compound; system; theory; remark; result
amorphous In-Zn oxide (In:Zn = 1:1); Zn atom (bonded to 4 O at 1.91 to 2.25 Å), defect-free, quenched sample 5; r2SCAN; "such values missed their lab check; a learned potential made the glass"; "QCC C_Q for Zn-67 36.7 MHz; asymmetry parameter of the nuclear quadrupole interaction 0.49"
amorphous oxide of Ga and Zn in the atomic ratio 5:1; Zn atom (bonded to 5 O at 1.95 to 2.27 Å), pristine structure from quench run 6; HSE06 on r²SCAN geometries; "such values missed their lab check; a learned potential made the glass"; QCC C_Q for Zn-67 31.7 MHz
amorphous Ga-Zn oxide (Ga:Zn = 1:5); "Zn atom (bonded to 4 O; 3.95 Å from the defect) at an O vacancy (charge +2; the missing O was bonded to 1 Ga and 2 Zn; nearest metals Zn at 2.2 Å, Zn at 2.3 Å, Ga at 2.7 Å, Ga at 3.1 Å and Zn at 3.3 Å)"; HSE06 on r²SCAN geometries; "such values missed their lab check; a learned potential made the glass; includes a lasting rearrangement of the glass"; QCC C_Q for Zn-67 -27.5 MHz
a-InGaZnO (In:Ga:Zn = 1:1:4); "Zn atom (bonded to 4 O; 3.68 Å from the defect) at an O vacancy holding two H (charge +2; as one H on metal and a hydroxyl; the missing O was bonded to 2 In and 2 Zn; nearest metals In at 1.9 Å, Zn at 2.1 Å, Zn at 2.2 Å, Ga at 3.1 Å and In at 3.2 Å)"; HSE06 on r²SCAN geometries; "such values missed their lab check; a learned potential made the glass"; QCC C_Q for Zn-67 17.8 MHz
amorphous oxide of Ga and Zn in the atomic ratio 1:1; "Zn atom (bonded to 4 O; 2.36 Å from the defect) at interstitial H (charge -1; as a hydroxyl; nearest metals Zn at 2.2 Å, Zn at 2.4 Å, Ga at 2.5 Å, Ga at 3.0 Å and Ga at 3.0 Å)"; r2SCAN; "such values missed their lab check; a learned potential made the glass; metals trap two of the electrons; includes a lasting rearrangement of the glass"; "QCC C_Q for Zn-67 13.7 MHz; asymmetry parameter of the nuclear quadrupole interaction 0.46"
amorphous In-Zn oxide (In:Zn = 1:2); "Zn atom (bonded to 3 O and 1 H; to 5 O without the defect; 1.73 Å from the defect) at an O vacancy holding one H (charge -1; as H on metal; the missing O was bonded to 4 Zn; nearest metals Zn at 1.7 Å, Zn at 1.7 Å, Zn at 1.9 Å, Zn at 2.3 Å and Zn at 3.2 Å)"; HSE06 on r²SCAN geometries; "such values missed their lab check; a learned potential made the glass; it may ionize in a larger cell; metals trap two of the electrons, and in HSE06 such forms are almost never as stable as charge +1; the sign means little, as η is near 1"; QCC C_Q for Zn-67 -16.7 MHz
amorphous oxide of Ga and Zn in the atomic ratio 1:2; "Zn atom (bonded to 4 O; 2.59 Å from the defect) at interstitial H (charge -1; as a hydroxyl; nearest metals Ga at 2.5 Å, Zn at 2.6 Å, Ga at 2.7 Å, Zn at 2.7 Å and Zn at 2.7 Å)"; LAK on r²SCAN geometries; "such values missed their lab check; a learned potential made the glass; metals trap two of the electrons, and in HSE06 such forms are almost never as stable as charge +1"; QCC C_Q for Zn-67 -17.8 MHz
amorphous In-Ga-Zn oxide (In:Ga:Zn = 10:1:1); Zn atom (bonded to 4 O at 1.89 to 1.96 Å), defect-free, quenched sample 6; r2SCAN; "such values missed their lab check; a learned potential made the glass; the sign means little, as η is near 1"; "QCC C_Q for Zn-67 20.0 MHz; asymmetry parameter of the nuclear quadrupole interaction 0.95"
a-InGaZnO (In:Ga:Zn = 2:1:3); "Zn atom (bonded to 4 O; 3.19 Å from the defect) at interstitial H (charge -1; as a hydroxyl; nearest metals Ga at 2.3 Å, In at 2.7 Å, Zn at 2.7 Å, In at 2.9 Å and In at 3.0 Å)"; HSE06 on r²SCAN geometries; "such values missed their lab check; a learned potential made the glass; the structure isn't a minimum in HSE06; it may ionize in a larger cell; metals trap two of the electrons, and in HSE06 such forms are almost never as stable as charge +1"; QCC C_Q for Zn-67 23.3 MHz
amorphous phase of InGaZnO4 (3 K/ps quench); Zn atom (bonded to 4 O at 1.92 to 2.07 Å), pristine structure from quench run 6; r2SCAN; "such values missed their lab check; a learned potential made the glass"; "QCC C_Q for Zn-67 21.8 MHz; asymmetry parameter of the nuclear quadrupole interaction 0.54"
a-InGaZnO (In:Ga:Zn = 4:2:3); "Zn atom (bonded to 4 O; 3.70 Å from the defect) at an O vacancy holding one H (charge -1; as H on metal; the missing O was bonded to 1 In, 1 Ga and 2 Zn; nearest metals Zn at 1.6 Å, Ga at 1.7 Å, Zn at 2.0 Å, In at 2.6 Å and Zn at 3.2 Å)"; LAK on r²SCAN geometries; "such values missed their lab check; a learned potential made the glass; it may ionize in a larger cell; metals trap two of the electrons, and in HSE06 such forms are almost never as stable as charge +1"; QCC C_Q for Zn-67 24.1 MHz
a-InGaZnO (In:Ga:Zn = 1:1:2); "Zn atom (bonded to 4 O; 3.40 Å from the defect) at an O vacancy (charge +2; the missing O was bonded to 2 In and 2 Zn; nearest metals Zn at 2.3 Å, In at 2.3 Å, In at 2.3 Å, Zn at 2.8 Å and Zn at 3.2 Å)"; r2SCAN; "such values missed their lab check; a learned potential made the glass"; "QCC C_Q for Zn-67 28.2 MHz; asymmetry parameter of the nuclear quadrupole interaction 0.57"